Computed values

According to r2SCAN, orthorhombic manganese monophosphide has a current spin polarisation (positive for majority spin) of 0.0 %, a minimum directional plasma frequency of 2.36 eV, a ħω_p (largest principal component) of 2.81 eV, a ρ × λ of 20.3 10⁻¹⁶ Ω m², a ρλ along the best axis of 17.9 10⁻¹⁶ Ω m² and a ρ0λ along the worst transport axis of 22.3 10⁻¹⁶ Ω m².
According to r2SCAN, tetragonal V2Al in I4/mmm, #139 has a current spin polarisation (positive for majority spin) of 0.0 %, a minimum directional plasma frequency of 1.53 eV, a ħω_p (largest principal component) of 4.40 eV, a ρ × λ of 11.1 10⁻¹⁶ Ω m², a bulk resistivity × electron MFP along the best axis of 7.8 10⁻¹⁶ Ω m² and a ρ0λ along the worst transport axis of 65.9 10⁻¹⁶ Ω m².
According to r2SCAN+rVV10, orthorhombic YIrC in Pmmm, #47 has a current spin polarisation (positive for majority spin) of 0.0 %, a r.m.s. velocity on the Fermi surface of 5.37 10⁵ m/s, a minimum directional plasma frequency of 2.27 eV, a ρ × λ of 13.7 10⁻¹⁶ Ω m², a ρλ along the best axis of 8.0 10⁻¹⁶ Ω m² and a ρ0λ along the worst transport axis of 34.5 10⁻¹⁶ Ω m².
According to r2SCAN, Hf2In5 in P4/mbm has a current spin polarisation (positive for majority spin) of 0.0 %, a minimum directional plasma frequency of 2.17 eV, a ħω_p (largest principal component) of 4.93 eV, a ρ × λ of 22.0 10⁻¹⁶ Ω m², a ρλ along the best axis of 10.5 10⁻¹⁶ Ω m² and a ρ0λ along the worst transport axis of 49.0 10⁻¹⁶ Ω m².
At the r2SCAN level, ThOs2Si2 in I4/mmm shows a current spin polarisation (positive for majority spin) of 0.0 %.
According to r2SCAN, rhombohedral Li4Cd5As5 in R3m, #160 has a current spin polarisation (positive for majority spin) of 0.0 %, a minimum directional plasma frequency of 1.82 eV, a ħω_p (largest principal component) of 2.23 eV, a ρ × λ of 47.2 10⁻¹⁶ Ω m², a ρλ along the best axis of 40.7 10⁻¹⁶ Ω m² and a ρ0λ along the worst transport axis of 69.0 10⁻¹⁶ Ω m².
According to r2SCAN, tetragonal BaAg2Sb2 in P4/nmm, #129 has a current spin polarisation (positive for majority spin) of 0.0 %, a minimum directional plasma frequency of 1.98 eV, a ħω_p (largest principal component) of 4.87 eV, a ρ × λ of 22.7 10⁻¹⁶ Ω m², a ρλ along the best axis of 16.9 10⁻¹⁶ Ω m² and a ρ0λ along the worst transport axis of 73.3 10⁻¹⁶ Ω m².
According to r2SCAN+rVV10, NaBa3N in P63/mmc has a current spin polarisation (positive for majority spin) of 0.0 %, a r.m.s. velocity on the Fermi surface of 4.15 10⁵ m/s, a minimum directional plasma frequency of 2.39 eV, a ρ × λ of 30.3 10⁻¹⁶ Ω m², a ρλ along the best axis of 27.7 10⁻¹⁶ Ω m² and a ρ0λ along the worst transport axis of 37.4 10⁻¹⁶ Ω m².
According to r2SCAN, rhombohedral ScReC2 in R3m, #160 has a current spin polarisation (positive for majority spin) of 0.0 %, a minimum directional plasma frequency of 0.21 eV, a ħω_p (largest principal component) of 1.93 eV, a ρ × λ of 100.9 10⁻¹⁶ Ω m², a ρλ along the best axis of 67.6 10⁻¹⁶ Ω m² and an electron group velocity at the Fermi surface of 4.40 10⁵ m/s.
At the r2SCAN level, CuAl8 in I4/mmm shows a current spin polarisation (positive for majority spin) of 0.0 %, a minimum directional plasma frequency of 8.76 eV, a ħω_p (largest principal component) of 10.07 eV, a ρ × λ of 7.0 10⁻¹⁶ Ω m², a bulk resistivity × electron MFP along the best axis of 6.6 10⁻¹⁶ Ω m² and a ρ0λ along the worst transport axis of 7.9 10⁻¹⁶ Ω m².
At the r2SCAN level, tetragonal BaNiS2 in P4/nmm, #129 shows a current spin polarisation (positive for majority spin) of 0.0 %, a minimum directional plasma frequency of 0.84 eV, a ħω_p (largest principal component) of 1.70 eV, a ρ × λ of 60.3 10⁻¹⁶ Ω m², a ρλ along the best axis of 47.8 10⁻¹⁶ Ω m² and a ρ0λ along the worst transport axis of 126.5 10⁻¹⁶ Ω m².
At the r2SCAN level, tetragonal YScSe4 in P4mm, #99 shows a current spin polarisation (positive for majority spin) of 0.0 %, a minimum directional plasma frequency of 0.27 eV, a ħω_p (largest principal component) of 6.59 eV, a ρ × λ of 22.6 10⁻¹⁶ Ω m², a ρλ along the best axis of 15.1 10⁻¹⁶ Ω m² and a r.m.s. velocity on the Fermi surface of 13.03 10⁵ m/s.
At the r2SCAN level, tetragonal Zr3Te in I-4, #82 shows a current spin polarisation (positive for majority spin) of 0.0 %, a minimum directional plasma frequency of 1.20 eV, a ħω_p (largest principal component) of 1.44 eV, a ρ × λ of 44.4 10⁻¹⁶ Ω m², a ρλ along the best axis of 40.8 10⁻¹⁶ Ω m² and a ρ0λ along the worst transport axis of 53.8 10⁻¹⁶ Ω m².
At the r2SCAN+rVV10 level, orthorhombic Hf3Ni2Ge3 in Cmcm, #63 shows a current spin polarisation (positive for majority spin) of 0.0 %, a r.m.s. velocity on the Fermi surface of 3.78 10⁵ m/s, a minimum directional plasma frequency of 2.87 eV, a ρ × λ of 19.3 10⁻¹⁶ Ω m², a ρλ along the best axis of 16.4 10⁻¹⁶ Ω m² and a ρ0λ along the worst transport axis of 23.3 10⁻¹⁶ Ω m².
At the r2SCAN level, orthorhombic NbW in Cmmm, #65 shows a current spin polarisation (positive for majority spin) of 0.0 %.
At the r2SCAN level, ThPd3 in Pm-3m shows a current spin polarisation (positive for majority spin) of 0.0 %.
At the r2SCAN+rVV10 level, Ba2HgCd2Bi3 in Cmcm shows a current spin polarisation (positive for majority spin) of 0.0 % and a plasma frequency anisotropy ωp,max/ωp,mid of 1.2.
According to r2SCAN+rVV10, orthorhombic Nb2WO7F in Cmmm, #65 has a current spin polarisation (positive for majority spin) of 0.0 %, a r.m.s. velocity on the Fermi surface of 5.17 10⁵ m/s, a minimum directional plasma frequency of 1.58 eV, a ρ × λ of 23.5 10⁻¹⁶ Ω m², a ρλ along the best axis of 10.1 10⁻¹⁶ Ω m² and a ρ0λ along the worst transport axis of 83.4 10⁻¹⁶ Ω m².
According to PBEsol, cubic Ni7P4 in P-43m, #215 has a current spin polarisation (positive for majority spin) of 0.0 %.
According to r2SCAN+rVV10, hexagonal Pr3NbSb5 in P6_3/mcm, #193 has a current spin polarisation (positive for majority spin) of 0.0 %, a r.m.s. velocity on the Fermi surface of 4.00 10⁵ m/s, a minimum directional plasma frequency of 2.15 eV, a ρ × λ of 29.7 10⁻¹⁶ Ω m², a ρλ along the best axis of 18.7 10⁻¹⁶ Ω m² and a ρ0λ along the worst transport axis of 42.2 10⁻¹⁶ Ω m².
At the r2SCAN level, tetragonal Ir2FeAl in P4/mmm, #123 shows a current spin polarisation (positive for majority spin) of 0.0 %, a minimum directional plasma frequency of 0.69 eV, a ħω_p (largest principal component) of 2.63 eV, a ρ × λ of 34.4 10⁻¹⁶ Ω m², a ρλ along the best axis of 24.6 10⁻¹⁶ Ω m² and a ρ0λ along the worst transport axis of 164.8 10⁻¹⁶ Ω m².
At the r2SCAN+rVV10 level, tetragonal Lu2Ni2Pb in I4_1/amd, #141 shows a current spin polarisation (positive for majority spin) of 0.0 %, a r.m.s. velocity on the Fermi surface of 5.48 10⁵ m/s, a minimum directional plasma frequency of 2.10 eV, a ρ × λ of 13.6 10⁻¹⁶ Ω m², a ρλ along the best axis of 10.0 10⁻¹⁶ Ω m² and a ρ0λ along the worst transport axis of 47.3 10⁻¹⁶ Ω m².
According to r2SCAN+rVV10, Lu4GeC2Sb in P-6m2 has a current spin polarisation (positive for majority spin) of 0.0 %, a r.m.s. velocity on the Fermi surface of 9.19 10⁵ m/s, a minimum directional plasma frequency of 0.56 eV, a ρ × λ of 20.1 10⁻¹⁶ Ω m², a ρλ along the best axis of 13.5 10⁻¹⁶ Ω m² and a ħω_p (largest principal component) of 5.92 eV.
According to r2SCAN, orthorhombic Ti2MoGa in Cmcm, #63 has a current spin polarisation (positive for majority spin) of 0.0 %.